MnFe5Co6 in No. 71, (100) face
functional: r²SCAN
surface energy: 2.72 J/m2